Calculated properties

- CdSnBi2 (I-42d, #122): HSE06 (remark: doubtful: it includes the strain energy of another functional's geometry) enthalpy of formation 0.03 eV atom⁻¹
- Mg4AuCu2Ga (C2/m, #12): HISS theoretical bandgap 0.00 eV
- Ag3SnSe3 (R-3, #148), neutral silver antisite on the tin site, 28-atom supercell, referenced to the pure elements: PBEsol defect formation enthalpy ΔHf 1.10 eV
- BaZnOS (Pca21), (110) surface, 10.2 Å film: GAM CBM depth below vacuum 2.05 eV